Calculated properties

At the SevenNet-0 (machine-learned potential) level, the NbPSe(001) surface (Immm, orthorhombic) (18.6 Å film) shows a surface energy γ of 1.16 J m-2.

At the PBEsol level, the ordered Sn0.5Ge0.5Te(010) surface (Cm, monoclinic) (4.3 Å film) shows a surface energy γ of 0.27 J m-2.

At the r2SCAN level, the Ba2IrO4(001) surface (I4/mmm, tetragonal) (19.6 Å film) (remark: doubtful: it includes the strain energy of another functional's geometry) shows a surface energy γ of 0.44 J m-2.

According to PBE, the Co2Cu(001) surface (P2/m, monoclinic) (6.2 Å film) has a surface energy γ of 1.62 J m-2.

According to LDA, the (001) surface of C49 TiSi2 (Cmcm) (5.3 Å film) (remark: doubtful: it includes the strain energy of another functional's geometry) has a surface energy γ of 2.05 J m-2.

At the RPBE level, the (110) surface of bcc Fe (Im-3m) (7.9 Å film) (remark: doubtful: it includes the strain energy of another functional's geometry) shows a surface energy γ of 2.20 J m-2. Experimentally, Fe (δ, Im-3m) has a mean surface energy of 2.22 J/m² (high temperature, printed temperature unit doubtful).

According to PET-OMat-S (machine-learned potential), the AlB2P3(11-20) surface (P3m1, trigonal) (3.4 Å film) has a surface energy γ of 0.66 J m-2.

At the LDA level, the ordered Mg0.5Zn0.5Se(10-10) surface (P6_3mc, hexagonal) (3.6 Å film) (remark: doubtful: it includes the strain energy of another functional's geometry) shows a surface energy γ of 0.41 J m-2.

According to PBE, the CdHgZnSe3(11-20) surface (P3m1, trigonal) (6.4 Å film) has a surface energy γ of 0.22 J m-2.

According to PBE, the Sn(110) surface (Fm-3m, cubic) (5.1 Å film) has a surface energy γ of 0.31 J m-2. In the lab, Sn (phase not stated) shows a mean surface energy of 0.68 J/m² (at melting point).

At the PET-OMat-S (machine-learned potential) level, the CaAg(100) surface (Cmcm, orthorhombic) (6.1 Å film) shows a surface energy γ of 0.59 J m-2.

According to PBEsol, the (11-20) surface of GaBSb2 (P3m1) (6.0 Å film) has a surface energy γ of 0.37 J m-2.

According to PBEsol, the WC-type MoN(11-20) surface (P-6m2, hexagonal) (10.0 Å film) has a surface energy γ of 2.25 J m-2.

According to LDA, the SiC(11-20) surface (R3m, rhombohedral) (4.6 Å film) (remark: doubtful: it includes the strain energy of another functional's geometry) has a surface energy γ of 2.92 J m-2. In experiments on SiC (hexagonal, P63mc), the mean surface energy is 3 J/m².

At the PBE level, the Pb3SSeTe(11-20) surface (P3m1, trigonal) (8.9 Å film) shows a surface energy γ of 0.23 J m-2.

According to PBE+D3, the (010) surface of Al2B3P5 (Cm) (6.8 Å film) (remark: doubtful: it includes the strain energy of another functional's geometry) has a surface energy γ of 1.20 J m-2.